DFT results

- amorphous oxide of In and Zn in the atomic ratio 1:2, Zn atom (bonded to 5 O at 2.04 to 2.35 Å), non-defective cell, melt-quench realization 5: r²SCAN (remark: such values missed their lab check; a learned potential made the glass) ⁶⁷Zn quadrupolar coupling constant C_Q -16.2 MHz, asymmetry parameter of the nuclear quadrupole interaction 0.85
- amorphous In-Zn oxide (In:Zn = 1:5), Zn atom (bonded to 5 O; 3.80 Å from the defect) at interstitial H (charge -1; as H on metal; nearest metals Zn at 1.6 Å, Zn at 1.7 Å, Zn at 2.9 Å, Zn at 3.2 Å and Zn at 3.2 Å): HSE06 on r2SCAN geometries (remark: such values missed their lab check; a learned potential made the glass; usually not the lowest form at this charge; includes a lasting rearrangement of the glass) ⁶⁷Zn quadrupolar coupling constant C_Q 27.5 MHz